Simulation summary

When As on Si's site in β-Si3N4 in P63/m (charge -1, As relaxed off the site, like an interstitial beside a vacancy, no free-carrier scattering, 1e20 defects/cm³, averaged over directions) is calculated with HSE06 (partly with r²SCAN force constants) + T-matrix and Boltzmann transport (remark: the same calculation in r2SCAN missed its lab check on dopants that give free carriers; the defect's scattering is probably a little low; may not be converged in the phonon mesh; this method makes the pure crystal's conductivity far too high), the added thermal resistivity at 300 K is 7.3 m K/kW.